Ca₄Co₃Ir₃Pb₂ in R3̄m, #166, +1% biaxial strain parallel to (0001) by DFT-PBEsol -> near-Fermi-level density of states (DOS, window half-width ≈ 0.4 eV) 1.012 states/eV per atom, electron spin polarization in an energy window around E_F -34.68 %, largest on-site spin moment 1.216 Bohr magnetons, E_strain 1.964 meV per atom, avg. in-plane stress (+ = tension) 1.870 GPa
NiRuF₆ in P312, #149 by AM05 -> near-Fermi-level density of states (DOS, window half-width ≈ 0.2 eV) 0.596 states/eV per atom, electron spin polarization in an energy window around E_F -99.62 %, largest on-site spin moment 1.639 Bohr magnetons
TiNiSi-type MnCoGe, under +3.38% shear between [100] and [001] by DFT-PBEsol -> net magnetization 1.21 μ_B/atom [experiment: unstrained MnCoGe (TiNiSi type, Pnma): saturation moment per atom 1.38 μB (approximate)]
Ba2CoLiN in P4/mmm by DFT-r2SCAN -> V/N 24.3 Å^3/atom
ScZr₄TiGe₄ in P4/m, #83 by DFT-PBEsol -> formation energy -0.86 eV/atom
Co2NiCuAl4 in Pmm2 by PBEsol+SOC -> near-Fermi-level density of states (DOS, window half-width ≈ 0.2 eV) 0.392 states/eV per atom
CaPt2GaSi in P4/nmm by MACE-MPA-0 (machine-learned potential) -> formation energy -0.95 eV/atom
CsHgInCl₆ in P312, #149 by AM05 -> calculated E_g^dir 2.843 eV
Cr₆GaP in Pm3̄, #200 by r2SCAN+rVV10 -> formation energy -0.05 eV/atom
Fe₂CoAl₂Ga₂ in Fmmm, #69 by DFT-HSE06 -> near-Fermi-level density of states (DOS, window half-width ≈ 0.2 eV) 0.179 states/eV per atom
ordered C₂Se₀.₅S₂.₅ in Pc, #7, under an applied pressure of 2 GPa by r2SCAN+D3(BJ)-ATM+SOC -> m_e* 0.81 m₀
WO2 in R3m by HSE06+D3(BJ) -> calculated E_g^dir 2.317 eV
Ag₃Cu₂NiIn₂ in R3m, #160, under an applied pressure of 20 GPa by DFT-PBEsol -> V/N 13.8 Å^3/atom
ScFeO3 in R-3c by DFT (LDA) -> net magnetization 0.20 μ_B/atom
hexagonal LiO in P63/mmc, -1.5% uniaxial strain along [1-100] by AM05 -> m_e* 0.89 m₀
VGe2 in Fddd by OFR2 -> formation energy -0.11 eV/atom
GdCo₂Ge₂ in I4/mmm, #139 by DFT-r2SCAN -> net magnetization 0.00 μ_B/atom
In3Al2P4As in Imm2 by mBEEF -> formation energy -0.47 eV/atom
NaRhSe₂ in R3̄m, #166 by DFT-r2SCAN -> m_e* 0.31 m₀
HfTiTa₂Si₈ in P2, #3 by rev-vdW-DF2 -> formation energy -0.46 eV/atom
HfZr₆In in Cmmm, #65, P4/mmm atomic arrangement by DFT-HSE06 -> calculated E_g 0.00 eV
BaSr₂O₃ in C2/c, #15 by r2SCAN+D4 -> V/N 18.4 Å^3/atom
MnRh₂In in P4/mmm, #123, +2% biaxial strain parallel to (001) by WC -> calculated E_g 0.00 eV
C₆H₁₂N₂S₄ in P1̄, #2 by HSE06+D3 -> optical absorption threshold at 10 per micron 2.079 eV, reflectance at 589 nm 20.45 %, n at 589 nm 2.522, imaginary part of the refractive index at 589 nm 0.526, n at 193 nm 2.073, imaginary part of the refractive index at 193 nm 0.402
RbAuTeSe₂ in C2/c, #15 by DFT-PBEsol -> hole effective mass (harmonic mean over directions) 0.525 m₀, polycrystalline shear modulus in the Voigt-Reuss-Hill approximation 8.51 GPa, Young's modulus (Voigt–Reuss–Hill average) 22.30 GPa, Voigt-Reuss-Hill Poisson ratio ν_VRH 0.310, polycrystalline P-wave velocity 2.222 km s⁻¹
Mg₂ZrCu₄Ge in P4/mmm, #123 by DFT-r2SCAN -> V/N 15.3 Å^3/atom
Ta₂Ru₃IrCo₂ in Pmm2, #25 by DFT-r2SCAN -> cell length a 3.800 angstrom, b-axis lattice constant 3.846 angstrom, unit cell dimension c 7.522 angstrom, calculated density 14.73 g cm⁻³, mean NN distance 2.639 angstrom
TaCoIrAl5 in P1 by MACE-MPA-0 (machine-learned potential) (remark: doubtful: it relaxed to a cell whose proportions differ from the given one's by over 8%) -> K_0 152 GPa
HgZnSeTe in Pmm2, #25 by DFT-PBEsol -> calculated density 6.956 g cm⁻³, mean NN distance 2.567 angstrom, cell length a 4.269 angstrom, b-axis lattice constant 4.321 angstrom, unit cell dimension c 6.116 angstrom, mean distance d_avg of the 4 nearest atoms from the Hg site 2.727 angstrom
Al3B4N6As in R3m, -0.8% biaxial strain in the (0001) plane by PET-MAD-S 1.6 (machine-learned potential) -> E_strain 1.841 meV per atom, avg. in-plane stress (+ = tension) -4.210 GPa
Sc₃CoIn₂ in P4/mmm, #123, under an applied pressure of 10 GPa by WC -> net magnetization 0.00 μ_B/atom
Mg2Ru3O8 in C2/m by r2SCAN+D3(BJ)-ATM -> calculated E_g 0.00 eV